Calculated properties

We ran RPBE on B diffusion along the Σ3 (110) twist grain boundary in bcc W (remark: the same calculation in r2SCAN missed its lab check) and found that its relative energy of substitutional B, referenced to the most stable B state there is 1.43 eV and its relative energy of interstitial B, referenced to the most stable B state there is 0.00 eV.